{"formula": "chalcopyrite GaAlAs2", "sg": "I-42d", "xc": "HSE06 with spin-orbit coupling", "linear spin-splitting coefficient at the conduction band minimum (HSE06) [eV Å]": 0.05, "Rashba contribution to the spin texture at the conduction band edge (HSE06) [%]": 0.00, "valley splitting at the valence band maximum (HSE06) [meV]": 0.000, "E_g^dir − E_g (HSE06+SOC) [eV]": 0.00}